DFT results

Compound; Case; Theory; Remark; Bulk energy difference ΔE (equally strained parent crystal minus unstrained monoclinic P21/c) [meV per cation]
a free-standing (001) film of 6 cation layers cut from polar orthorhombic (Pca21) HfO2; polar axis c, at -1.5% biaxial strain, bare, faces named by its polarization as cut; HSE06 on r2SCAN+rVV10 geometries; not checked against measurements; 98.6